Simulation summary

| Crystal | Case | Theory | Remark | log10 of the relative uptake rate on W(110) versus HfO$_2$ at 150 °C | log10 of the relative uptake rate on W(110) versus HfO$_2$ at 250 °C | log10 of the relative uptake rate on W(110) versus HfO$_2$ at 350 °C |
|---|---|---|---|---|---|---|
| bare W(110) versus amorphous HfO2 with 6.7 OH per nm² | initial uptake of tris(cyclopentadienyl)lanthanum with no inhibitor, precursor at 10 Pa | transition-state theory on r²SCAN+rVV10 (no better than guessing on published processes) | this method missed its lab check on sticking probabilities; first steps on ideal surfaces, not a film's selectivity; one patch of a glass that a learned potential made; this approach missed its lab check on selectivity; uptake on W(110) may be too high | 0.0 | 0.0 | 0.0 |